Computed values

Crystal, Case, Theory, Remark, Quadrupole coupling C_Q of ¹⁷O [MHz], Field-gradient asymmetry η
amorphous form of InGaZnO4, "O atom (bonded to 3 Ga; to 1 In and 2 Ga without the defect; 3.19 Å from the defect) at interstitial H (charge -1; as a hydroxyl; nearest metals Zn at 2.4 Å, In at 2.6 Å, In at 2.6 Å, Zn at 2.8 Å and In at 3.2 Å)", DFT-r2SCAN, "such values missed their lab check; a learned potential made the glass; it may ionize in a larger cell; metals trap two of the electrons, and in HSE06 such forms are almost never as stable as charge +1; includes a lasting rearrangement of the glass", 5.34, 0.60